Calculated properties

Formula  Case  Theory  Remark  Result
Pt adatom at a close-packed Al(100) step  -  RPBE  -  energy at the lower step edge relative to the terrace -1.896 eV
clean InN(0001) 2x2, In adatom model  neutral Ca atom on In's site, 1.30 nm² cell  r2SCAN+rVV10  this method missed its lab check; includes a rearrangement of the surface; its electronic state is in doubt; the polar slab has an unscreened field; the reference's carrier lies at the surface, so it depends on that one's depth  segregation energy from the fifth atomic layer to an adatom's place (negative if favourable) 1.07 eV; segregation energy E(adatom-bearing top-layer site) − E(atomic layer 5) -0.61 eV; segregation energy from the fifth atomic layer to a threefold top-layer site (negative if favourable) -0.90 eV; third-atomic-layer segregation energy referenced to the fifth atomic layer (negative if exothermic) -0.01 eV
amorphous oxide of In and Ga in the atomic ratio 1:1  O atom (bonded to 1 In and 2 Ga; 3.00 Å from the defect) at an O vacancy holding one H (charge +1; as H on metal; the missing O was bonded to 1 In and 2 Ga; nearest metals Ga at 1.6 Å, In at 2.2 Å, Ga at 2.8 Å, In at 3.4 Å and Ga at 3.6 Å)  DFT-r2SCAN  not checked against measurements; a learned potential made the glass; includes a lasting rearrangement of the glass; without the cell's charged background, about 0.2 eV higher per unit of positive charge; with the core hole its sign may differ  initial-state O 1s core-level shift (CLS) from the mean O binding energy in the defect-free film -0.03 eV; initial-state O 1s core-level binding energy shift relative to the same atom in the defect-free structure 0.05 eV
Ir(111), with a quarter layer of O in fcc hollows (2×2)  band of the bend of CH bonded to two C and Ru (the 5th highest in wavenumber of 6 such; 2 modes per cell) at the reacting site after the step RuCp2 → Ru(C5H5)* + C5H5*, 1.0 nm² cell  DFT-PBEsol  not checked against measurements; the product may have lower forms  surface-normal component of the infrared intensity per cell 0.7 km/mol